Computed values

YbCo2 in I41/amd by optB88-vdW (remark: 4f moments left out) → DOS within ~0.4 eV of EF 1.296 states/eV per atom, spin polarization ratio near the Fermi energy -50.29 %, largest single-site spin moment (m_max) 1.086 μ_B
Sr4Sc4In3Ga in I4mm by r2SCAN meta-GGA → DOS within ~0.4 eV of EF 0.597 states/eV per atom
Co2Al2SiGe in Imma by PBEsol+SOC → DOS within ~0.4 eV of EF 0.470 states/eV per atom, largest single-site spin moment (m_max) 0.435 μ_B, maximum absolute local orbital moment 0.004 μ_B
Nb4CuAl in I422 by r2SCAN-L → DOS within ~0.4 eV of EF 0.923 states/eV per atom
Ti2NbIn in Cmmm by HSE06 hybrid DFT → DOS within ~0.4 eV of EF 0.739 states/eV per atom
CoMo3 in C2/m by r2SCAN meta-GGA → DOS within ~0.4 eV of EF 0.761 states/eV per atom, spin polarization ratio near the Fermi energy 5.08 %, maximum phonon frequency at Γ (simulation cell) 261.6 cm^-1, largest single-site spin moment (m_max) 1.853 μ_B
MnCdZnO3 in P-3m1 by PBEsol+SOC (remark: not the ground state) → DOS within ~0.4 eV of EF 0.256 states/eV per atom, largest single-site spin moment (m_max) 4.390 μ_B, maximum absolute local orbital moment 0.001 μ_B
Zr4Ti4Si3Ge in I4mm by r2SCAN meta-GGA → DOS within ~0.4 eV of EF 0.774 states/eV per atom, maximum phonon frequency at Γ (simulation cell) 353.7 cm^-1, energy relative to the composition-weighted average of ZrTiSi and ZrTiGe in their P4/nmm forms -0.089 meV/atom
Y2Co2In in Immm by DFT (PBEsol) → DOS within ~0.4 eV of EF 0.870 states/eV per atom, spin polarization ratio near the Fermi energy -3.60 %, maximum phonon frequency at Γ (simulation cell) 261.9 cm^-1, largest single-site spin moment (m_max) 0.279 μ_B
Cd3N2 in C2/m by r2SCAN+D4 → DOS within ~0.4 eV of EF 0.073 states/eV per atom
YTiBr6 in R3 by PBEsol+SOC → DOS within ~0.4 eV of EF 0.516 states/eV per atom, largest single-site spin moment (m_max) 0.869 μ_B, maximum absolute local orbital moment 0.090 μ_B
PbSiGe6 in I-4 by DFT-LDA → DOS within ~0.4 eV of EF 0.071 states/eV per atom, GH 48.09 GPa, VRH Young's modulus 116.5 GPa, maximum phonon frequency at Γ (simulation cell) 368.3 cm^-1, νH 0.211, longitudinal sound speed in the polycrystalline material 4.669 km s⁻¹
9R-BaRuO3 in R-3m, -3.6% uniaxial deformation along [11-20] by r2SCAN+SOC (remark: doubtful: the average over energy may be far from the value at the Fermi level itself, and can even change the other way) → DOS within ~0.4 eV of EF 0.568 states/eV per atom
Y3N2 in C2/m by DFT (PBEsol) → DOS within ~0.4 eV of EF 0.433 states/eV per atom, maximum phonon frequency at Γ (simulation cell) 467.6 cm^-1
NbPtSi in Pnma by DFT-LDA → DOS within ~0.4 eV of EF 0.577 states/eV per atom
MgSnPbAs2 in Cm by optB88-vdW → DOS within ~0.4 eV of EF 0.255 states/eV per atom